Simulation summary

Q: What does HSE06 give for Zn on In's site with added H near the interface of amorphous Al2O3 on bixbyite In2O3(001) (3.9 Å into the bixbyite In2O3 from interface 1) (remark: one site in one model; a metastable level; involves a charge at which the stack's own anions bond to each other; this method missed its lab check)?
A: The transition level above valence band of bixbyite In2O3 (+2/+1) is 0.89 eV.